Calculated properties

[DFT-r2SCAN] Ti2SeS (space group P-6m2), (3,3) superlattice: atomic volume = 16 Å³ per atom
[BEEF-vdW] AgAuCu4 (space group Amm2), 1 + 1 superlattice: electronic density of states near the Fermi level (within about 0.4 eV) = 0.275 states/eV per atom